| formula | symmetry | system | functional | result |
|---|---|---|---|---|
| Cu5Al11 | P4mm | - | AM05 | mean density of states in a window of roughly ±0.4 eV centred on EF 0.337 states/eV per atom |
| Cu2MoSe4 | I-42m | 2D sheet, 1L | r2SCAN+rVV10 | cleavage energy 0.34 J/m2 |
| ZnGa3Al12 | P4/mmm | neutral vacant Al site (Va_Al) (site 4 of 5), 32-atom host supercell | r²SCAN | average outward displacement of the defect's nearest neighbors -0.076 Å; maximum host-atom displacement 0.168 Å |
| IrSn | P-3m1 | substitutional Si on the Sn site (Si_Sn), substituted fraction x = 1/18 | r²SCAN | mean density of states in a window of roughly ±0.4 eV centred on EF 0.358 states/eV per atom |